Calculated properties

Crystal  Space group  Case  Method  Remark  Result
(100) surface of Si0.5Ge0.5 in the 2×1 reconstruction with one Cl at each end of every dimer  -  etch step (*Ge)GeCl3 → *GeCl + GeCl2(g) (GeCl2 leaving; once the site has reacted with 2 HCl), at the Ge that starts bonded to Cl at 2.15, Cl at 2.15, Cl at 2.16 and Ge at 2.49 Å, whose 2.15 Å bond breaks, whose 2.49 Å bond breaks, 1.22 nm² cell  HSE06-D3(BJ)//r2SCAN+rVV10 with a ωB97M-V cluster correction  r2SCAN+rVV10 missed its lab check on desorption; includes the strain of a crowded layer; may include the relief of strain in an etched pit; one random arrangement of the alloy  ΔEr (final state: separated products) 0.48 eV; energy required to desorb the volatile reaction product 0.52 eV
ruthenium oxide RuO2  P42/mnm  fluorine trapped by the oxygen vacancy, F next to 3 Ru and 1 O  r²SCAN  run without spin, though r2SCAN would give the crystal moments  shortest F-Ru interatomic distance 2.06 Å; shortest F-O interatomic distance 2.51 Å; off-centre distance of fluorine from the closest ideal oxygen site (vacated) 0.03 Å
amorphous In-Ga mixed oxide with a molar In-to-Ga ratio of 1:5  -  O atom (bonded to 3 Ga; 3.00 Å from the defect) at an O vacancy (charge +2; the missing O was bonded to 3 Ga; nearest metals Ga at 1.7 Å, Ga at 2.1 Å, Ga at 2.2 Å, Ga at 2.5 Å and Ga at 3.3 Å)  r²SCAN  such values missed their lab check; a learned potential made the glass  C_Q(¹⁷O) 5.90 MHz; EFG asymmetry parameter η 0.08
α-Al2O3  -  Zr-Ca pair (Zr_Al–Ca_Al), charge +1, spin 1/2, about C1 symmetry, nucleus: O with 4 Al at 1.86 to 1.98 Å, 2.61 Å from the atom with the most spin  HSE06  -  isotropic hyperfine parameter a for ¹⁷O -3.19 MHz; anisotropic ¹⁷O hyperfine coupling constant b (A∥ = a + 2b) -4.31 MHz; ¹⁷O quadrupole coupling constant 2.17 MHz; EFG asymmetry parameter η 0.54; Voronoi spin population of the atom 0.022 electrons; PAW-sphere s spin population of the atom 0.001 electrons
amorphous In-Zn mixed oxide with a molar In-to-Zn ratio of 1:1  -  Zn atom (bonded to 4 O; 3.50 Å from the defect) at an O vacancy (charge 0; the missing O was bonded to 1 In and 2 Zn; nearest metals In at 1.2 Å, Zn at 1.8 Å, Zn at 1.8 Å, In at 3.4 Å and Zn at 3.5 Å)  LAK on r2SCAN geometries  such values missed their lab check; a learned potential made the glass  ⁶⁷Zn quadrupole coupling constant (C_Q) -8.6 MHz
loss of the cyclo-CH2CHCHCHCHCH ligand from Ru(cyclo-CH2CHCHCHCHCH)(CO)3* to the Ru(10-15) surface, leaving Ru(CO)3*  -  -  harmonic transition-state theory on optB88-vdW//rev-vdW-DF2  the same calculation in rev-vdW-DF2 missed its lab check on barriers; an adsorbate's ring lies on the surface, and has nearly left its metal  log10 kf(200 °C) in s⁻¹ 9.6; log10 kf(300 °C) in s⁻¹ 10.2; log10 kf(400 °C) in s⁻¹ 10.6
(101) surface of α-cristobalite SiO2 with 4.9 Q³ silanols/nm²  -  band of the Si-O stretch of OH bonded to Si (one mode per cell) at the reacting site after the step O-H* + InMe3 → O-InMe2* + CH4, 1.6 nm² cell  r2SCAN+rVV10  not checked against measurements; the product may have lower forms  infrared band strength per cell for out-of-plane polarisation 54 km/mol
cubic rocksalt (B1) GaN with magnesium and germanium substituting 8.33% and 8.33% of the cations, respectively  -  stress-free, one quasi-random Ga40Mg4Ge4N48 cell  r2SCAN+rVV10  -  volume per cation 18.71 Å^3
HfF4 surface with (100) orientation  -  ligand transfer F* + SiBr4 → Br* + SiFBr3, which hands Br to a top Hf atom (originally bonded to 6 F), 1.52 nm² cell  r2SCAN+rVV10  not checked against measurements; the product has a lower form  reaction energy from the most strongly bound state found to the separated products 0.97 eV
amorphous indium gallium zinc oxide with an atomic ratio of In:Ga:Zn = 1:1:2  -  O atom (bonded to 2 In and 2 Zn; 2.65 Å from the defect) at interstitial H (charge +1; as a hydroxyl; nearest metals Ga at 2.5 Å, Zn at 2.6 Å, Ga at 2.7 Å, In at 2.7 Å and In at 2.8 Å)  r²SCAN  not checked against measurements; a learned potential made the glass; includes a lasting rearrangement of the glass; without the cell's charged background, about 0.2 eV higher per unit of positive charge; with the core hole its sign may differ  O 1s binding energy shift without final-state effects, relative to the O average in the defect-free film 0.22 eV; initial-state O 1s core-level binding energy shift relative to the same atom in the defect-free structure 0.26 eV
Mo  Im-3m  substitutional-interstitial W-O pair (W on the Mo site), 108-site supercell, 2.05 Å apart, sharing 2 host neighbours, O beside 3 Mo  r²SCAN  not checked against measurements  binding energy (positive for attraction) -0.139 eV
the product complex of the gas-phase ligand exchange RuF5 + Al(C2H5)3 → Ru(C2H5)F4 + Al(C2H5)2F  -  quartet  ωB97X-V  -  r_Al–F (bond formed during the reaction) 1.67 Å; MBO of the Al–F bond that forms in the reaction 1.05
wurtzite ZnO with Be on 25% of the cation sites  -  (0001) film at +2% biaxial strain, one quasi-random Zn36Be12O48 cell, lowest unconstrained path found for polarization reversal in 48 formula units  HSE06 on r2SCAN+rVV10 geometries  -  computed Eg (at the transition state) 3.4 eV
amorphous In-Zn mixed oxide with a molar In-to-Zn ratio of 5:1  -  O atom (bonded to 4 In; 3.88 Å from the defect) at interstitial H (charge +1; as a hydroxyl; nearest metals Zn at 2.4 Å, In at 2.6 Å, Zn at 2.7 Å, In at 2.7 Å and In at 2.8 Å)  r²SCAN  not checked against measurements; a learned potential made the glass; without the cell's charged background, about 0.2 eV higher per unit of positive charge; with the core hole its sign may differ  O 1s binding energy shift without final-state effects, relative to the O average in the defect-free film 0.16 eV; initial-state O 1s core-level binding energy shift relative to the same atom in the defect-free structure 0.14 eV
defect complex of Zn_In and H near the interface of amorphous HfO2 on amorphous In2O3  -  3.1 Å into the amorphous In2O3 from interface 1  HSE06  one site in one model; includes a wider rearrangement of the stack; not checked against measurements  energy of reaction for passivation, atoms referenced to H2 molecules, Fermi energy at midgap of a-In2O3 (negative = exothermic) -2.85 eV
amorphous In-Zn oxide (In:Zn = 1:3)  -  O atom (bonded to 5 Zn; 3.42 Å from the defect) at an O vacancy holding one H (charge +1; as H on metal; the missing O was bonded to 1 In and 3 Zn; nearest metals Zn at 1.8 Å, Zn at 2.0 Å, In at 2.4 Å, Zn at 2.5 Å and Zn at 3.0 Å)  LAK on r2SCAN geometries  such values missed their lab check; a learned potential made the glass; the sign means little, as η is near 1  C_Q(¹⁷O) -1.32 MHz
polar orthorhombic (Pca21) ZrO2 with Sc on 3.12% of the cation sites and H on 1.56% of the anion sites  -  stress-free, one quasi-random Zr31ScO63H cell  PBEsol  not checked against measurements  Hill average of the bulk modulus, KH 206 GPa; shear modulus (Voigt–Reuss–Hill average) 102 GPa
YAG (Y3Al5O12)  Ia-3d  Fe at an interstitial site (Fe_i)  DD-RSH-CAM  a lower state may be missing; less sure for a partly filled d or f shell; the host's gap may be too wide; this method missed its lab check  trap level Et − Ev (3+/2+) 3.45 eV; trap depth Ec − Et (3+/2+) 4.63 eV; trap level Et − Ev (2+/1+) 6.65 eV; trap depth Ec − Et (2+/1+) 1.43 eV; trap level Et − Ev (1+/0) 7.34 eV; trap depth Ec − Et (1+/0) 0.74 eV
bilayer of WSiGeN4 (N-Si-N-W-N-Ge-N from the bottom) in AbBcBbA BcCaCcB stacking  -  sites lettered from the bottom, anions in capitals  rev-vdW-DF2  not checked against measurements  van der Waals gap (distance between facing atomic planes) 2.958 Å; electrostatic potential of the top vacuum region relative to the bottom one -903.7 mV; ω_shear (rigid layers) 13.6 cm⁻¹; LB mode frequency (rigid-layer approximation) 25.4 cm⁻¹
a shorted capacitor of polar (Pca21) Hf0.5Zr0.5O2 (111) between Rh(111) electrodes  -  6 cation planes thick, ordered alloy, fcc Rh strained to fit the film, abrupt single-domain model, polarization counted from cubic fluorite, with 1/2 O removed for each outermost cation at its top interface, polarized toward the top interface  TASK on r2SCAN+rVV10 geometries  the same calculation in HSE06 missed its lab check  electron barrier height for polarization directed away from the interface 2.38 eV; conduction-band offset from the electrode Fermi level (P toward the interface) 2.24 eV; hole barrier Φh at the interface with negative bound polarization charge 2.94 eV; Φp (P pointing toward the interface) 3.09 eV
HfSiO4  I41/amd  diffusion of the S_O-V_O complex, path: the lowest for long-range travel, charge 0  r²SCAN  not checked against measurements  migration energy 4.00 eV; migration volume ΔVm = ∂Em/∂P 3.9 Å^3; strain derivative of the migration barrier for biaxial strain in the (001) plane (tensile positive) -167 meV/%; lower limit over orientations of the slope of hopping barrier versus tensile strain, uniaxial loading along [100] -251 meV/%; maximum strain derivative of the migration barrier over orientations, uniaxial stress along [100] (tensile strain positive) 93 meV/%
gaseous Ga(NMe2)2  -  name: bis(dimethylamido)gallium  binary-encounter-Bethe (BEB) theory on G0W0 levels//ωB97X-D3(BJ)  this method missed its lab check  maximum total EI cross section 21.0 Å²
zinc-blende GaAs  F-43m  Os on Ga's site, charge 0, spin 1/2, about C3v symmetry, nucleus: As with 4 Ga at 2.45 Å, 6.12 Å from the atom with the most spin, mean of 3 alike  DD-PBE0 on HSE06 geometries  sensitive to the k-mesh  Voronoi spin population of the atom 0.010 electrons
beta-Ga2O3  C2/m  Fe on Ga's site next to Zr on Ga's site, charge +1, spin 5/2, on the Ga site with 6 O at a mean 2.00 Å and the Ga site with 6 O at a mean 2.00 Å, about C1 symmetry, nucleus: Ga with 4 O at 1.83 to 1.86 Å, 3.29 Å from the atom with the most spin  PBEsol on HSE06 geometries  the isotropic part lacks core polarization  A_iso(⁶⁹Ga) 9.66 MHz; b(⁶⁹Ga) (axial hf term, A∥ = a + 2b) 1.01 MHz